Computed values

With rMS-RPBEl, we obtain for Se-site Sb (Sb_Se) in monoclinic Nb3WSeTe7 (space group Cm) (1 in 4) (remark: doubtful: the cells may differ in a second way, such as a distortion that only some of them made, so their differences needn't come from the stated change) a density of states within about 0.4 eV of the Fermi level of 0.658 states/eV per atom.
Calculations on the neutral S vacancy (V_S) (site 2 of 2) in monoclinic SnSTe (space group C2) (24-atom cell) with HSE06 yield a density of states within about 0.4 eV of the Fermi level of 0.176 states/eV per atom.
With WC, we obtain for monoclinic MgCu9In2 (space group C2/m) a density of states within about 0.4 eV of the Fermi level of 0.367 states/eV per atom.
Calculations on a neutral Ba vacancy in Ba2AuTe2F2 (space group P-4m2) (28-atom cell) with HSE12 yield a density of states within about 0.4 eV of the Fermi level of 0.374 states/eV per atom.
Calculations on cubic SrPd4In (space group F-43m) with r²SCAN yield a density of states within about 0.4 eV of the Fermi level of 0.406 states/eV per atom.
With r²SCAN, we obtain for Pd-site In (In_Pd) in hexagonal Co3Pd2 (space group P63/mmc) (6.25% In) a density of states within about 0.4 eV of the Fermi level of 0.735 states/eV per atom, a spin polarisation near the Fermi level of -63.18 %, a net spin moment of the cell of 50.31 μB and a largest spin moment on one atom of 2.158 μB.
With TASK, we obtain for Ta-site Al (Al_Ta) in trigonal tantalum disilicide (TaSi2) (space group P3112) (1 in 9) (remark: doubtful: the average over energy may be far from the value at the Fermi level itself, and can even change the other way) a density of states within about 0.4 eV of the Fermi level of 0.243 states/eV per atom.
With r²SCAN, we obtain for a neutral Ti-on-Hf antisite in HfTi4N4 (space group I4/m) (36-atom cell) a density of states within about 0.4 eV of the Fermi level of 0.464 states/eV per atom.
Calculations on Sr-site Na (Na_Sr) in cubic SrAg5 (space group F-43m) (1 in 4) with r²SCAN-L yield a density of states within about 0.4 eV of the Fermi level of 0.343 states/eV per atom.
Calculations on Pb substituting for Tl in PdAgTl2Cl6 (space group Fm-3m) (1 in 8) with GGA-PBEsol yield a density of states within about 0.4 eV of the Fermi level of 0.242 states/eV per atom.
With r²SCAN, we obtain for S substituting for P (7-fold site) in Sc2Ru12P7 (space group P-6) (1 in 14) a density of states within about 0.4 eV of the Fermi level of 0.441 states/eV per atom.
Calculations on In-site Ga (Ga_In) in triclinic Pt4Pd5In4 (space group P-1) (1 in 8) with r²SCAN+SOC yield a density of states within about 0.4 eV of the Fermi level of 0.415 states/eV per atom.
Calculations on the neutral Ga vacancy (V_Ga) in tetragonal Ba3Ga2 (space group P4/mbm) (40-atom cell) with r²SCAN yield a density of states within about 0.4 eV of the Fermi level of 1.109 states/eV per atom.
Calculations on Nb-site Pb (Pb_Nb) (5-fold site) in γ-Nb4N3 (space group I4/mmm) (1 in 20) with r²SCAN+SOC yield a density of states within about 0.4 eV of the Fermi level of 0.386 states/eV per atom.
With r²SCAN+SOC, we obtain for a neutral Sn vacancy in Au2Cu2Sn (space group P4/mbm) (30-atom cell) a density of states within about 0.4 eV of the Fermi level of 0.288 states/eV per atom.
With BLYP, we obtain for tetragonal SrRhPF (space group P4/nmm) a density of states within about 0.4 eV of the Fermi level of 0.441 states/eV per atom.
With GGA-PBEsol, we obtain for Ca-site Sc (Sc_Ca) in cubic CaLaCd2 (space group Fm-3m) (25% Sc) a density of states within about 0.4 eV of the Fermi level of 0.810 states/eV per atom.
Calculations on Hf-site Zr (Zr_Hf) in monoclinic Hf2Ti3Si4 (space group P21/c) (1 in 8) with r²SCAN yield a density of states within about 0.4 eV of the Fermi level of 0.558 states/eV per atom.
Calculations on neutral interstitial Pt (Pt_i) in hexagonal ScPt2Sn (space group P63/mmc) (32-atom cell) with HSE12s yield a density of states within about 0.4 eV of the Fermi level of 0.316 states/eV per atom.
Calculations on the neutral Ag vacancy (V_Ag) (site 1 of 2) in tetragonal CrAu12Ag3 (space group P4/mmm) (32-atom cell) with BEEF-vdW yield a density of states within about 0.4 eV of the Fermi level of 0.347 states/eV per atom, a spin polarisation near the Fermi level of 8.26 %, a net spin moment of the cell of 8.733 μB and a largest spin moment on one atom of 3.740 μB.
Calculations on orthorhombic MgScPt (space group Pnma) with GGA-PBEsol yield a density of states within about 0.4 eV of the Fermi level of 0.625 states/eV per atom.
Calculations on tetragonal PtIn4Ga (space group P4/mmm) with GGA-PBEsol yield a density of states within about 0.4 eV of the Fermi level of 0.343 states/eV per atom.
With rVV10, we obtain for Ta-site Zr (Zr_Ta) in 1T-tantalum(IV) sulfide (space group P-3m1) (11.1% Zr) a density of states within about 0.4 eV of the Fermi level of 0.472 states/eV per atom.
Calculations on the neutral Ag vacancy (V_Ag) in tetragonal Ba2SrAg2 (space group P4/mbm) (30-atom cell) with BEEF-vdW yield a density of states within about 0.4 eV of the Fermi level of 0.831 states/eV per atom.
Calculations on Sn-site Zn (Zn_Sn) in cubic Ti3Sn (space group Pm-3m) (1 in 8) with LDA yield a density of states within about 0.4 eV of the Fermi level of 1.499 states/eV per atom.
With GGA-PBEsol, we obtain for trigonal CuAl5 (space group P-3m1) a density of states within about 0.4 eV of the Fermi level of 0.397 states/eV per atom.
Calculations on Fe substituting for Ni in Pt7Ni (space group Fm-3m) (1 in 4) with GGA-PBEsol yield a density of states within about 0.4 eV of the Fermi level of 1.352 states/eV per atom, a spin polarisation near the Fermi level of -19.20 %, a net spin moment of the cell of 10.16 μB and a largest spin moment on one atom of 3.320 μB.
Calculations on Sc-site Lu (Lu_Sc) in tetragonal Sc2MoSi2 (space group P4/mbm) (1 in 12) with GGA-PBEsol yield a density of states within about 0.4 eV of the Fermi level of 0.615 states/eV per atom.
Calculations on Si-site Bi (Bi_Si) (next to 6 Ni, 1 Ru and 6 Si) in rhombohedral RuNi3Si4 (space group R3) (1 in 16) with r²SCAN yield a density of states within about 0.4 eV of the Fermi level of 0.322 states/eV per atom.
Calculations on the neutral P vacancy (V_P) in rocksalt scandium monophosphide (space group Fm-3m) (32-atom cell) with BEEF-vdW yield a density of states within about 0.4 eV of the Fermi level of 0.245 states/eV per atom.
With optB88-vdW+U, we obtain for orthorhombic Fe5BrO8 (space group Pmm2) (far pair) a density of states within about 0.4 eV of the Fermi level of 0.280 states/eV per atom, a spin polarisation near the Fermi level of 38.46 %, a net spin moment of the cell of 47.6 μB and a largest spin moment on one atom of 4.277 μB.
With r²SCAN+rVV10, we obtain for tetragonal V5RuGa2 (space group P-4m2) a density of states within about 0.4 eV of the Fermi level of 0.950 states/eV per atom.